First-principles data

formula & case & method & remark & calculated lattice-strain contribution to the doping-induced band gap change [eV] \\
\hline
Be-substituted GaAs (F-43m, 1.56% Be occupancy on the Ga site, 3.4×10²⁰ cm⁻³) & neutral dopants in a periodic supercell, undoped r2SCAN lattice parameters & DFT (r2SCAN) & not checked against measurements & 0.036 \\
GaAs (space group F-43m) doped with Ge to 1.4×10²¹ cm⁻³ (6.25% substitution of As) & neutral dopants in a periodic supercell, undoped r2SCAN lattice parameters & DFT (r2SCAN) & not checked against measurements & -0.010 \\
silicon (space group Fd-3m) with a substitutional carbon concentration of 1.5×10²¹ atoms/cm³ (3.12 at.%) & neutral dopants in a periodic supercell, undoped r2SCAN lattice parameters & DFT (r2SCAN) & not checked against measurements & -0.063 \\
Fd-3m Ge_(1−x)In_x with x = 0.463% (2.0×10²⁰ substitutional In atoms per cm³) & neutral dopants in a periodic supercell, undoped r2SCAN lattice parameters & DFT (r2SCAN) & not checked against measurements & -0.007 \\
Fd-3m Si_(1−x)Sn_x with x = 0.463% (2.3×10²⁰ substitutional Sn atoms per cm³) & neutral dopants in a periodic supercell, undoped r2SCAN lattice parameters & DFT (r2SCAN) & not checked against measurements & 0.005 \\
Fd-3m Ge_(1−x)As_x with x = 1.56% (6.8×10²⁰ substitutional As atoms per cm³) & neutral dopants in a periodic supercell, undoped r2SCAN lattice parameters & DFT (r2SCAN) & not checked against measurements; rough, as the carriers share unlike valleys & -0.019 \\
Fd-3m Ge_(1−x)Sb_x with x = 1.85% (8.1×10²⁰ substitutional Sb atoms per cm³) & neutral dopants in a periodic supercell, undoped r2SCAN lattice parameters & DFT (r2SCAN) & not checked against measurements; rough, as the carriers share unlike valleys & -0.049 \\
Fd-3m Ge_(1−x)Sn_x with x = 1.85% (8.1×10²⁰ substitutional Sn atoms per cm³) & neutral dopants in a periodic supercell, undoped r2SCAN lattice parameters & DFT (r2SCAN) & not checked against measurements & -0.031 \\
Ge (Fd-3m) with Sn on 1.56% of the Ge sites (6.8×10²⁰ cm⁻³) & periodic array of neutral dopants, at the undoped r2SCAN lattice & DFT (r2SCAN) & not checked against measurements & -0.026 \\
Fd-3m Si_(1−x)As_x with x = 0.781% (3.9×10²⁰ substitutional As atoms per cm³) & neutral dopants in a periodic supercell, undoped r2SCAN lattice parameters & DFT (r2SCAN) & not checked against measurements & 0.000 \\
Sn-substituted GaAs (F-43m, 3.12% Sn occupancy on the Ga site, 6.9×10²⁰ cm⁻³) & neutral dopants in a periodic supercell, undoped r2SCAN lattice parameters & DFT (r2SCAN) & not checked against measurements; rough, as the carriers share unlike valleys & -0.108 \\
GaAs (space group F-43m) doped with Si to 1.4×10²¹ cm⁻³ (6.25% substitution of Ga) & neutral dopants in a periodic supercell, undoped r2SCAN lattice parameters & DFT (r2SCAN) & not checked against measurements; rough, as the carriers share unlike valleys & -0.043 \\
Fd-3m Si_(1−x)C_x with x = 1.56% (7.7×10²⁰ substitutional C atoms per cm³) & neutral dopants in a periodic supercell, undoped r2SCAN lattice parameters & DFT (r2SCAN) & not checked against measurements & -0.032 \\
Fd-3m Si_(1−x)Ga_x with x = 0.463% (2.3×10²⁰ substitutional Ga atoms per cm³) & neutral dopants in a periodic supercell, undoped r2SCAN lattice parameters & DFT (r2SCAN) & not checked against measurements & 0.001 \\
Fd-3m Si_(1−x)Tl_x with x = 1.56% (7.7×10²⁰ substitutional Tl atoms per cm³) & neutral dopants in a periodic supercell, undoped r2SCAN lattice parameters & DFT (r2SCAN) & not checked against measurements & 0.016 \\
GaAs (F-43m) with Si on 3.7% of the Ga sites (8.1×10²⁰ cm⁻³) & periodic array of neutral dopants, at the undoped r2SCAN lattice & DFT (r2SCAN) & not checked against measurements; rough, as the carriers share unlike valleys & -0.029 \\
Te-substituted GaAs (F-43m, 3.7% Te occupancy on the As site, 8.1×10²⁰ cm⁻³) & neutral dopants in a periodic supercell, undoped r2SCAN lattice parameters & DFT (r2SCAN) & not checked against measurements; rough, as the carriers share unlike valleys & -0.137 \\